Simulation summary

Formula  Space group  Case  Method  Bulk elastic modulus [GPa]  experimental value
PtCu$_{2}$Al$_{2}$  R3m, #160  -  SevenNet-l3i5 (machine-learned potential)  149  -
CuPt-ordered Ga2PAs  R3m  -  PET-OMat-S (machine-learned potential)  66  -
YBi$_{2}$FeO$_{6}$  R3, #146  -  PET-OMat-S (machine-learned potential)  91  -
ordered AlP$_{0.5}$As$_{0.5}$  P$\bar{4}$m2, #115  -  r²SCAN  83  -
bcc columbium  -  -  TPSS  179  bulk modulus = 170.2 GPa (300 K)
Li$_{2}$NiCuO$_{4}$  I$\bar{4}$m2, #119  -  PET-OMat-S (machine-learned potential)  121  -
Be$_{3}$ZnS$_{2}$Te$_{2}$  R3m, #160  -  MACE-MPA-0 (machine-learned potential)  65  -
PtRuNi$_{2}$Si$_{4}$  Pm, #6  -  SevenNet-l3i5 (machine-learned potential)  172  -
fcc aluminium  -  -  GGA-PBEsol  84  bulk modulus = 72 GPa (approximate value)
rutile germanium(IV) oxide  -  -  r²SCAN  252  bulk modulus = 265 GPa (rutile)
ordered SrHf$_{0.5}$Zr$_{0.5}$O$_{3}$  P4/mmm, #123  keeping the Ba$_{2}$HfZrO$_{6}$ lattice  GGA-PBEsol  145  -
B2 AuMg  Pm-3m  -  GGA-PBE  82  -